At the r2SCAN+rVV10 level, KMgI3 in R-3c, rhombohedral shows an enthalpy of formation of -1.35 eV atom⁻¹.

At the r2SCAN+rVV10 level, Li5SbO5 in C2/m shows an enthalpy of formation of -1.99 eV atom⁻¹.

According to hybrid DFT (HSE06), NaBiTe2 in R-3m, rhombohedral has an enthalpy of formation of -0.61 eV atom⁻¹.

At the DFT (r2SCAN) level, GeSiO4 in Cmmm, orthorhombic shows an enthalpy of formation of -2.33 eV atom⁻¹.

At the hybrid DFT (HSE06) level, tetragonal LiBO2 shows an enthalpy of formation of -2.49 eV atom⁻¹. Experiment gives LiBO2 (monoclinic, P21/c) a formation enthalpy of -1018 kJ/mol.

According to DFT (r2SCAN), NaBi2InO6 in R3, rhombohedral has an enthalpy of formation of -1.38 eV atom⁻¹.

At the DFT (r2SCAN) level, TcAsS in P-1, triclinic shows an enthalpy of formation of -0.34 eV atom⁻¹.

At the r2SCAN+rVV10 level, RaTeI in P4bm, tetragonal shows an enthalpy of formation of -1.72 eV atom⁻¹.

At the r2SCAN+U level, CuNiF6 in R-3, rhombohedral shows an enthalpy of formation of -1.74 eV atom⁻¹.

At the DFT (r2SCAN) level, KLaF4 in Cm, monoclinic shows an enthalpy of formation of -4.02 eV atom⁻¹.

According to DFT (r2SCAN), AcAgSn in P63/mmc, hexagonal has an enthalpy of formation of -0.70 eV atom⁻¹.

According to r2SCAN+rVV10, K2BrClF2 in Cm has an enthalpy of formation of -1.97 eV atom⁻¹.

At the HSE06+D3 level, Ca2AsI in R-3m, rhombohedral shows an enthalpy of formation of -1.62 eV atom⁻¹.

According to hybrid DFT (HSE06), MgIn2S4 in Imma has an enthalpy of formation of -0.96 eV atom⁻¹.

At the r2SCAN+rVV10 level, Ba(BH4)Br in R3m, rhombohedral shows an enthalpy of formation of -0.91 eV atom⁻¹.

According to DFT (r2SCAN), BaTlGa in P63mc, hexagonal has an enthalpy of formation of -0.47 eV atom⁻¹.